First-principles data

amorphous Ga-Zn-O with Ga:Zn = 1:1, Zn atom (bonded to 4 O at 1.92 to 2.07 Å) (the higher in coupling of 2 such), pristine structure from quench run 6; r2SCAN with semicore states (remark: such values missed their lab check; a learned potential made the glass); ⁶⁷Zn C_Q 23.3 MHz
amorphous Ga-Zn-O with Ga:Zn = 1:2, Zn atom (bonded to 4 O at 1.91 to 2.06 Å), pristine structure from quench run 6; LAK on r2SCAN geometries (remark: such values missed their lab check; a learned potential made the glass); ⁶⁷Zn C_Q 22.6 MHz
amorphous In-Zn-O with In:Zn = 1:2, Zn atom (bonded to 4 O at 1.96 to 2.05 Å), pristine structure from quench run 4; r2SCAN with semicore states (remark: such values missed their lab check; a learned potential made the glass); ⁶⁷Zn C_Q 18.1 MHz
amorphous Ga-Zn-O with Ga:Zn = 1:5, Zn atom (bonded to 4 O at 1.94 to 1.97 Å), pristine structure from quench run 7; r2SCAN with semicore states (remark: such values missed their lab check; a learned potential made the glass); ⁶⁷Zn C_Q -10.4 MHz
amorphous In-Zn-O with In:Zn = 1:5, Zn atom (bonded to 4 O; 3.08 Å from the defect) at an O vacancy with one H 4.0 Å away (charge -1; as H on metal; the missing O was bonded to 4 Zn; the metals nearest to the vacant site are In at 1.9 Å, Zn at 2.0 Å, Zn at 2.0 Å, Zn at 2.0 Å and In at 3.2 Å); HSE06 on r2SCAN geometries (remark: such values missed their lab check; a learned potential made the glass; it may ionize in a larger cell; metals trap two of the electrons, and in HSE06 such forms are almost never as stable as charge +1); ⁶⁷Zn C_Q -28.2 MHz
amorphous In-Zn oxide (In:Zn = 1:1), Zn atom (bonded to 4 O at 1.90 to 2.06 Å), defect-free, quenched sample 5; r2SCAN with semicore states (remark: such values missed their lab check; a learned potential made the glass); ⁶⁷Zn C_Q -24.9 MHz
amorphous In-Zn-O with In:Zn = 1:3, Zn atom (bonded to 4 O; 3.38 Å from the defect) (the higher in coupling of 2 such) at interstitial H (charge -1; as H on metal; nearest metals Zn at 1.7 Å, Zn at 1.8 Å, Zn at 2.4 Å, Zn at 3.0 Å and Zn at 3.3 Å); HSE06 on r2SCAN geometries (remark: such values missed their lab check; a learned potential made the glass; it may ionize in a larger cell; usually not the lowest form at this charge); ⁶⁷Zn C_Q 38.0 MHz
amorphous In-Zn-O with In:Zn = 2:1, Zn atom (bonded to 5 O at 1.92 to 2.34 Å), pristine structure from quench run 4; r2SCAN with semicore states (remark: such values missed their lab check; a learned potential made the glass); ⁶⁷Zn C_Q -19.0 MHz
amorphous mixed oxide of indium, gallium and zinc in the atomic proportions 5:1:6, Zn atom (bonded to 4 O; 3.20 Å from the defect) at interstitial H (charge +1; as a hydroxyl; nearest metals Zn at 2.4 Å, Ga at 2.6 Å, Zn at 2.6 Å, Zn at 2.7 Å and In at 2.8 Å); r2SCAN meta-GGA (remark: such values missed their lab check; a learned potential made the glass); ⁶⁷Zn C_Q 12.5 MHz; η_Q 0.83
reduced-density amorphous InGaZnO₄ (ρ = 5.24 g cm⁻³), Zn atom (bonded to 4 O; 2.52 Å from the defect) at interstitial H (charge +1; as a hydroxyl; nearest metals Zn at 2.5 Å, In at 2.7 Å, Zn at 3.0 Å, Zn at 3.1 Å and Ga at 3.4 Å); LAK on r2SCAN geometries (remark: such values missed their lab check; a learned potential made the glass; includes a lasting rearrangement of the glass); ⁶⁷Zn C_Q 19.5 MHz
amorphous mixed oxide of indium, gallium and zinc in the atomic proportions 2:1:3, Zn atom (bonded to 4 O; 3.53 Å from the defect) at an O vacancy holding two H (charge 0; as two H on metals; the missing O was bonded to 4 In; nearest metals In at 2.2 Å, In at 2.3 Å, In at 2.4 Å, In at 2.8 Å and Zn at 3.0 Å); r2SCAN meta-GGA (remark: such values missed their lab check; a learned potential made the glass); ⁶⁷Zn C_Q 10.2 MHz; η_Q 0.66
amorphous mixed oxide of indium, gallium and zinc in the atomic proportions 1:3:6, Zn atom (bonded to 4 O; 3.60 Å from the defect) at interstitial H (charge -1; as H on metal; nearest metals Zn at 1.6 Å, Zn at 1.9 Å, Zn at 2.7 Å, Ga at 2.9 Å and Zn at 3.3 Å); LAK on r2SCAN geometries (remark: such values missed their lab check; a learned potential made the glass; usually not the lowest form at this charge; includes a lasting rearrangement of the glass); ⁶⁷Zn C_Q 28.0 MHz